Calculated properties

We ran N12 on the (100) surface of Sc4RuCo (space group I422) (6.3 Å film) and found that its D(E) averaged from about 0.2 eV below to about 0.2 eV above EF is 1.090 states/eV per atom.

When Co3Fe2Mn (space group #65) is calculated with DFT-r2SCAN, the D(E) averaged from about 0.2 eV below to about 0.2 eV above EF is 0.467 states/eV per atom, the spin polarization near the Fermi level is -28.35 % and the maximum site-projected spin moment is 2.998 μB.

We ran rVV10 on a (001)-oriented surface of rock-salt uranium arsenide (11.4 Å film) and found that its D(E) averaged from about 0.2 eV below to about 0.2 eV above EF is 2.067 states/eV per atom, its spin polarization near the Fermi level is 75.44 % and its maximum site-projected spin moment is 2.069 μB.

We ran DFT-PBEsol on a (101)-oriented surface of Au2SiTe4 (space group #121) (5.2 Å film) and found that its D(E) averaged from about 0.2 eV below to about 0.2 eV above EF is 0.819 states/eV per atom.

When La5P4Sb (space group C2/m) is calculated with OFR2, the D(E) averaged from about 0.2 eV below to about 0.2 eV above EF is 0.094 states/eV per atom.

We ran mTASK on WV4 (space group #166) and found that its D(E) averaged from about 0.2 eV below to about 0.2 eV above EF is 1.340 states/eV per atom.

When a film, in (0001) orientation, of Mo2Ti3 (about 9 Å thick ({111} on the underlying cubic axes), with Nb for the outermost Ti) is calculated with DFT-HSE06, the D(E) averaged from about 0.2 eV below to about 0.2 eV above EF is 0.964 states/eV per atom.

When the (110) surface of AgCu3 (space group P4/mmm) (5.7 Å film) is calculated with DFT (LDA) (remark: doubtful), the D(E) averaged from about 0.2 eV below to about 0.2 eV above EF is 0.382 states/eV per atom.

We ran DFT-HSE06 on Mn2Ge (space group #139) (remark: doubtful: the cells may be in different spin or electronic states, so their differences needn't come from the stated change) and found that its D(E) averaged from about 0.2 eV below to about 0.2 eV above EF is 0.396 states/eV per atom, its spin polarization near the Fermi level is -23.23 % and its maximum site-projected spin moment is 3.764 μB.

When Al2Y6C (space group #225) is calculated with DFT-HSE06, the D(E) averaged from about 0.2 eV below to about 0.2 eV above EF is 0.610 states/eV per atom.

When the (100) surface of WCo2Pt (space group I-4m2) (9.1 Å film) is calculated with DFT-r2SCAN, the D(E) averaged from about 0.2 eV below to about 0.2 eV above EF is 0.783 states/eV per atom, the spin polarization near the Fermi level is -11.50 % and the maximum site-projected spin moment is 1.947 μB.

When a (0001)-oriented surface of In2Cu3 (space group #164) (10.8 Å film) is calculated with r2SCAN+rVV10 (remark: doubtful), the D(E) averaged from about 0.2 eV below to about 0.2 eV above EF is 0.431 states/eV per atom.

When a (110)-oriented surface of ZnCo2Y3 (space group #123) (9.4 Å film) is calculated with DFT (LDA), the D(E) averaged from about 0.2 eV below to about 0.2 eV above EF is 0.896 states/eV per atom and the maximum site-projected spin moment is 0.001 μB.

When a (110) film of MgIr8 (about 12 Å thick ({100} on the underlying cubic axes), with Co for the outermost Ir) is calculated with DFT-HSE06, the D(E) averaged from about 0.2 eV below to about 0.2 eV above EF is 0.485 states/eV per atom, the spin polarization near the Fermi level is -14.85 % and the maximum site-projected spin moment is 2.350 μB.

We ran HSEsol+SOC on RhLa2Se (space group #166) and found that its D(E) averaged from about 0.2 eV below to about 0.2 eV above EF is 0.545 states/eV per atom and its mean Fermi velocity ⟨vF⟩ is 4.767 10⁵ m/s.

When Mg6AuBi2 (space group P-62m) is calculated with DFT-r2SCAN, the D(E) averaged from about 0.2 eV below to about 0.2 eV above EF is 0.167 states/eV per atom.

We ran r2SCAN+SOC on InIr (space group #12) and found that its D(E) averaged from about 0.2 eV below to about 0.2 eV above EF is 0.590 states/eV per atom.

When a (010)-oriented surface of InAg4Au (space group #65) (12.5 Å film) is calculated with DFT-HSE06 (remark: doubtful), the D(E) averaged from about 0.2 eV below to about 0.2 eV above EF is 0.229 states/eV per atom.

We ran v2-sregTM on the (100) surface of TaRu (space group Cmmm) (12.2 Å film) and found that its D(E) averaged from about 0.2 eV below to about 0.2 eV above EF is 0.972 states/eV per atom.

When a (100)-oriented surface of Au2Ca2Ba (space group #139) (4.8 Å film) is calculated with r2SCAN+SOC (remark: doubtful), the D(E) averaged from about 0.2 eV below to about 0.2 eV above EF is 0.835 states/eV per atom.

When a (110)-oriented surface of Hf3SiN (space group #63) (12.9 Å film) is calculated with DFT-r2SCAN, the D(E) averaged from about 0.2 eV below to about 0.2 eV above EF is 0.564 states/eV per atom.

We ran mBEEF on a sheet of Ti3Se2 (space group I4/mmm) (1 layer) and found that its D(E) averaged from about 0.2 eV below to about 0.2 eV above EF is 0.397 states/eV per atom.

We ran HSEsol on a (001)-oriented surface of Ga2Ni8Sb (space group #12) (5.5 Å film) and found that its D(E) averaged from about 0.2 eV below to about 0.2 eV above EF is 0.651 states/eV per atom.

When a (100)-oriented surface of CuCo2Ti2 (space group #127) (6.7 Å film) is calculated with DFT-PBEsol, the D(E) averaged from about 0.2 eV below to about 0.2 eV above EF is 1.060 states/eV per atom.